{"compound": "gas-phase dissociation n-C3F7⁻ → C2F5 + CF2⁻", "system": "parent molecule: heptafluoropropyl radical", "method": "ωB97M-V//ωB97X-D3(BJ)", "remark": "not checked against measurements", "dissociation energy at 0 K [eV]": 4.11}
{"compound": "gas-phase bond cleavage in InFBr2⁻ yielding InFBr + Br⁻", "method": "ωB97M-V//ωB97X-D3(BJ)", "remark": "not checked against measurements", "dissociation energy at 0 K [eV]": 2.28}